Computed values

We ran PET-OMat-S (machine-learned potential) on orthorhombic ordered Nb$_{2}$Al$_{0.5}$Ga$_{0.5}$ (space group Cmmm) (remark: without LO-TO splitting) and found that its highest optical phonon frequency at Γ is 304 cm^-1.
We ran DFT-LDA on monoclinic C$_{5}$FeS$_{5}$ (space group C2/c) (at 6 GPa) and found that its computed minimum direct band gap is 1.398 eV.
When orthorhombic BaSr$_{2}$Li$_{4}$ (space group Immm) is calculated with DFT-LDA (remark: doubtful: it includes the strain energy of another functional's geometry), the E$_{f}$ is 0.06 eV/atom.
We ran r2SCAN meta-GGA on tetragonal W$_{2}$FePt$_{9}$ (space group P4/mmm) and found that its DOS within ~0.4 eV of E$_{F}$ is 0.812 states/eV per atom, its spin polarization near the Fermi level is -49.92 %, its polycrystalline shear modulus in the Voigt-Reuss-Hill approximation is 90.58 GPa, its Young's modulus E in the Hill approximation is 244.6 GPa, its c$_{11}$ is 362.4 GPa and its c$_{12}$ is 233.6 GPa.
When tetragonal Ta$_{5}$WV$_{4}$ (space group P4/mmm) is calculated with GAM, the E$_{f}$ is 0.01 eV/atom.
When tetragonal Mg$_{2}$Pb$_{2}$SnSe$_{5}$ (space group I4/mmm) (at 4 GPa) is calculated with r2SCAN meta-GGA, the atomic volume is 24.2 Å3/atom.
When tetragonal V$_{2}$CrRh$_{9}$ (space group P4/mmm) is calculated with DFT (PBEsol), the E$_{f}$ is -0.30 eV/atom.
When Ag2TiSe3 (space group Cmc21) is calculated with DFT (PBEsol) (remark: doubtful: the gap is so narrow that the bands may be inverted), the average electron effective mass is 0.97 mₑ.